First-principles data

Formula & Space group & Method & Cell volume per atom [Å3/atom] \\
\hline
Sc3Hf3C5 & C2/m & DFT-r2SCAN & 14 \\
Ag31TlS16 & Imm2, No. 44 & r2SCANh & 21 \\
YCa5Ge3 & Imm2, No. 44 & DFT-r2SCAN & 30 \\
Hf4Ba6O13 & P4/mmm, No. 123 & DFT-r2SCAN & 16 \\